DFT results

PBEsol+U run on tetragonal O6Sr2TiZr in P4/mmm finished: theoretical smallest direct gap = 2.407 eV
PBE+U run on tetragonal GeHf3O8 in P4/mmm (remark: doubtful: the gap is so narrow that the bands may be crossed or inverted) finished: theoretical smallest direct gap = 0.089 eV
PBE0@PBE run on trigonal AlAs3Ga2 in P3m1 finished: theoretical smallest direct gap = 2.176 eV
PBE+D3 run on rhombohedral Bi3SbTe6 in R3m, (0001) biaxial strain, ε = -1.6% finished: theoretical smallest direct gap = 0.261 eV
DFT (LDA) run on trigonal AlInN3Sc in P3m1, (10-10) biaxial strain, ε = -2.25% finished: theoretical smallest direct gap = 2.086 eV
SCAN run on trigonal Mg6S5Se in P3m1, (10-10) biaxial strain, ε = +1% finished: theoretical smallest direct gap = 3.278 eV
HSEsol run on rhombohedral BiSb3Se3Te3 in R3m, under biaxial strain of -2.25% in the (001) plane, other dimensions fixed finished: theoretical smallest direct gap = 0.182 eV
WC run on wurtzite magnesium oxide in P63mc, (11-20) biaxial strain, ε = +1.5% finished: theoretical smallest direct gap = 3.366 eV [expt.: unstrained MgO (Fm-3m): band gap = 7.7 eV (direct, optical)]